According to SOGGA, CoPtSi4 (P4/mmm) (remark: doubtful: the cell and its end members may not have kept one structure) has an energy of mixing from CoSi2 and PtSi2 in the Fm-3m structure of -14.24 meV/atom.

At the PBEsol level, Co$_{3}$PtSi$_{8}$ (Pm$\bar{3}$m) (remark: doubtful) shows an energy of mixing from CoSi2 and PtSi2 in the Fm-3m structure of 5.307 meV/atom.